Computed values

trigonal CdZn2SeTe2 (P3m1)
functional: PBEsol
B_0: 49 GPa

tetragonal WReO6 (P4/mmm)
functional: PET-MAD-S 1.6 (machine-learned potential)
B_0: 240 GPa

rhombohedral MgHgS2 (R3m)
functional: LDA
B_0: 63 GPa

cubic CsRbSnI6 (F-43m)
functional: PBE
B_0: 8 GPa

PbTa2O6 (R3)
functional: MACE-MPA-0 (machine-learned potential)
B_0: 81 GPa

pyrite-type PtP2 (Pa-3)
functional: r2SCAN
B_0: 193 GPa

monoclinic YLuSi2O7 (C2)
functional: PBEsol
B_0: 148 GPa

B1 InN
functional: r2SCAN
B_0: 186 GPa
lab value: bulk modulus = 163 GPa (rock-salt, high-pressure phase, zero-pressure value, energy-dispersive XRD)